DFT results

Within RPBE//r²SCAN+rVV10, the reaction Si4H10(g) → Si2H5* + Si2H5* (dissociative adsorption) at the two atoms of one dimer (bare Si and bare Si) on otherwise Cl-covered Si(001)-2×1 (2.36 nm² cell) (remark: not checked against measurements) is found to have an energy of adsorption before reaction, with negative values for bound states of 0.42 eV and a ΔE_rxn from the separated reactants to the product of -0.98 eV.
The reaction O-MoOCl3* + NH3 → O-MoOCl2(NH2)* + HCl (co-reactant's ligand exchange; following O-H* + MoOCl4 → O-MoOCl3* + HCl; the grafted Mo is bonded to one O of the surface) on α-cristobalite SiO2(101) with 4.9 single silanols per nm² (1.63 nm² cell) was studied in ωB97M-V//r²SCAN+rVV10 (remark: not checked against measurements), where its energy of adsorption before reaction, with negative values for bound states equals -1.09 eV, its reaction energy with both reactants and products at infinite separation equals 0.59 eV and its reaction energy at the most stable site found, from separated reactants to separated products equals 0.15 eV.